Ga₆Cu₅ in Immm / r2SCAN / DOS at EF 0.27 per eV per atom
NiIr2Zn8 in Immm / r2SCAN / DOS at EF 0.29 per eV per atom
Pd5Sb in C2/m / r2SCAN / DOS at EF 0.49 per eV per atom
TiHf₂ScP₄ in P2/m / r2SCAN / DOS at EF 0.36 per eV per atom